Calculated properties

formula  space group  method  result
LaFe2PaO8  I-4m2  r2SCAN+U  distance to the next valence band of its spin 0.15 eV
Na3MnV2Se6  C2/m  r²SCAN  site moments (Mn) 3.84 μB; site moments (V) 1.96 μB